Simulation summary

Σ9 (114)[1-10] symmetric tilt grain boundary in bcc W, pulled along its normal at 0 K with the lateral lattice held, 34-site bicrystal 4.5 Å across at its narrowest with boundaries 13 Å apart, 450 eV cutoff, strain counted from the clean bicrystal's length by r2SCAN (remark: not fully relaxed) → radius of the largest cavity at a strain of 15%, from its centre to the nearest nucleus 2.7 Å, largest lateral slip between neighbouring atoms (at 15% strain) 0.4 Å
the Σ11 (113)[1-10] symmetric tilt grain boundary in fcc Ir, pulled along its normal at 0 K with the lateral lattice held, 22-site bicrystal 2.7 Å across at its narrowest with boundaries 13 Å apart, 450 eV cutoff, strain counted from the clean bicrystal's length by r2SCAN (remark: not fully relaxed) → radius of the largest cavity at a strain of 9%, from its centre to the nearest nucleus 2.6 Å, largest lateral slip between neighbouring atoms (at 9% strain) 1.5 Å
C at an interstitial site in the Σ9(114)[1-10] symmetric tilt grain boundary of bcc Mo, carbon at an areal density of one atom per 0.21 nm² of interface, tensile loading normal to the interface at 0 K, transverse lattice held constant, 36-site bicrystal with a minimum width of 4.5 Å and interfaces 14 Å apart, strain based on the impurity-free bicrystal's length by r2SCAN (remark: not fully relaxed) → radius of the largest cavity at a strain of 21%, from its centre to the nearest nucleus 3.2 Å, largest lateral slip between neighbouring atoms (at 21% strain) 0.4 Å